## ruthenium monosilicide (RuSi) (Pm-3m), uniaxial tension along [100] superimposed on a constant hydrostatic tensile stress of 2 GPa, other stress components relaxed, stress and strain relative to the hydrostatic state
r2SCAN results
remark: past the first instability in r2SCAN
shortest Ru-Ru distance (among the unstrained crystal's neighbours, at the highest stress): 2.84 Å
longest Ru-Ru distance (among the unstrained crystal's neighbours, at the highest stress): 3.24 Å
shortest Si-Si distance (among the unstrained crystal's neighbours, at the highest stress): 2.84 Å
longest Si-Si distance (among the unstrained crystal's neighbours, at the highest stress): 3.24 Å
shortest Ru-Si distance (among the unstrained crystal's neighbours, at the highest stress): 2.58 Å
longest Ru-Si distance (among the unstrained crystal's neighbours, at the highest stress): 2.58 Å